* RuS (ruthenium monosulfide) (P4/nmm, tetragonal), sheet, number of layers: 4: r2SCAN+D3(BJ) mean NN distance 2.287 Å, separation of the outermost nuclei along the surface normal 16.90 Å, average spacing between adjacent layers 4.812 Å
* SeSn₃Te₂ (P-3m1, trigonal), (11-20) face, 8.7-Å-thick slab: r2SCAN meta-GGA mean NN distance 2.866 Å, z_max − z_min of the slab's atomic positions 6.788 Å, minimum nearest-neighbour distance 2.764 Å
* α-lead dioxide (Pbcn, orthorhombic), (010) face, 11.9-Å-thick slab: r2SCAN meta-GGA mean NN distance 2.117 Å, z_max − z_min of the slab's atomic positions 10.83 Å, minimum nearest-neighbour distance 2.086 Å
* Pd₂Se₃Sn (P-3m1, trigonal), (0001) face, 10.0-Å-thick slab: r2SCAN meta-GGA mean NN distance 2.560 Å, z_max − z_min of the slab's atomic positions 8.076 Å, minimum nearest-neighbour distance 2.503 Å
* CrTa₃ (P4/mmm, tetragonal), (110) face, 6.7-Å-thick slab: r2SCAN meta-GGA mean NN distance 2.668 Å, z_max − z_min of the slab's atomic positions 4.420 Å, minimum nearest-neighbour distance 2.589 Å
* Au₆CrPd₂ (C2/m, monoclinic), (010) face, 4.0-Å-thick slab: r2SCAN meta-GGA (remark: not the ground state) mean NN distance 2.743 Å, z_max − z_min of the slab's atomic positions 2.076 Å, minimum nearest-neighbour distance 2.659 Å
* Co₃FePd₂ (P-3m1, trigonal), (10-10) face, 9.1-Å-thick slab: DFT (PBEsol) mean NN distance 2.424 Å, z_max − z_min of the slab's atomic positions 8.372 Å, minimum nearest-neighbour distance 2.316 Å
* Nb5Se4 (I4/m), (001) surface, 3.4 Å film: r2SCAN meta-GGA mean NN distance 2.595 Å, z_max − z_min of the slab's atomic positions 2.801 Å, minimum nearest-neighbour distance 2.586 Å
* CdPb₃S₄ (Imm2, orthorhombic), (100) face, 4.1-Å-thick slab: HSE06 hybrid DFT mean NN distance 2.565 Å, z_max − z_min of the slab's atomic positions 4.204 Å, minimum nearest-neighbour distance 2.440 Å
* Pb₈Te, (001) film, around 10 angstroms thick, outermost lead swapped out for strontium: DFT (PBEsol) mean NN distance 3.171 Å, separation of the outermost nuclei along the surface normal 10.05 Å, substituent–host NN distance in the slab 3.204 Å
* Nb₃Rh (Fm-3m, cubic), (110) face, 6.8-Å-thick slab: r2SCAN meta-GGA mean NN distance 2.720 Å, z_max − z_min of the slab's atomic positions 4.561 Å, minimum nearest-neighbour distance 2.679 Å
* AlMoRh₂ (P4/mmm, tetragonal), (110) face, 4.0-Å-thick slab: r2SCAN meta-GGA mean NN distance 2.532 Å, z_max − z_min of the slab's atomic positions 2.159 Å, minimum nearest-neighbour distance 2.523 Å
* Mn₃SiTi₂ (P6₃/mmc, hexagonal), (10-10) face, 8.2-Å-thick slab: DFT (PBEsol) mean NN distance 2.399 Å, z_max − z_min of the slab's atomic positions 7.201 Å, minimum nearest-neighbour distance 2.026 Å
* Ca2FeN2 (C2/m), (001) surface, 5.6 Å film: DFT (PBEsol) (remark: not the ground state) mean NN distance 1.992 Å, z_max − z_min of the slab's atomic positions 4.601 Å, minimum nearest-neighbour distance 1.743 Å
* SrRuZnP (P4/nmm), (101) surface, 11.1 Å film: r2SCAN meta-GGA mean NN distance 2.568 Å, z_max − z_min of the slab's atomic positions 10.20 Å, minimum nearest-neighbour distance 2.273 Å
* AlCaSiZn₂ (I-4m2, tetragonal), (100) face, 6.0-Å-thick slab: r2SCAN meta-GGA mean NN distance 2.620 Å, z_max − z_min of the slab's atomic positions 4.342 Å, minimum nearest-neighbour distance 2.413 Å